First-principles data

transition-state theory on optB88-vdW//r2SCAN+rVV10 (no better than guessing on published processes) gives the initial uptake of Mo(CO)6 after the inhibitor butylphosphonic acid (100 Pa; a layer with a one-molecule gap in each cell wherever it stays) on Mo(110) (clean) vs. a-SiO$_{2}$ (4.1 OH nm⁻²) (gas-phase precursor at a pressure of 10 Pa) (remark: r2SCAN+rVV10 missed its lab check on sticking probabilities; first steps on ideal surfaces, not a film's selectivity; one patch of a glass that a learned potential made; the limits are for a further step that takes 1 s or no time; the slab has a lower form; this approach missed its lab check on selectivity; uptake on Mo(110) may be too low; uptake on SiO2 may be too high) a lower limit of log10 of the uptake rate on Mo(110) over that on SiO2 (150 °C) of -70.8 and a upper limit of log10 of the uptake rate on Mo(110) over that on SiO2 (150 °C) of -64.7.